Simulation summary

InSe [Pnnm, No. 58] by HSE06@PBE => theoretical bandgap energy 0.78 eV [lab value: InSe (γ, R3m): band gap = 1.29 eV]
Ge$_{2}$SiN$_{4}$ [P2$_{1}$/m, No. 11] by DFT (PBEsol) => atomic volume 11.9 A^3/atom
Zn$_{2}$PI [R3m, No. 160], 2D form, 1 layer by PBE+D3 (remark: doubtful) => CBM depth below vacuum 3.29 eV
AlNiAg [I4mm, No. 107], (110)-oriented surface, 10.6 Å film by DFT (PBE) => work function Φ 4.64 eV
SnGeN2 [Ima2], (010) surface, 11.7 Å film by SCAN => CBM depth below vacuum 3.84 eV
InGaAsSb [P3m1], (11-20) surface, 8.7 Å film by DFT (PBE) => surface energy 0.22 J/m²
NbTaAs$_{2}$O$_{10}$ [P4mm, No. 99] by r2SCANh => theoretical bandgap energy 4.69 eV
CuAl2-type Ta2Ni [I4/mcm], (101) surface, 3.8 Å film by DFT (PBE) => work function Φ 4.23 eV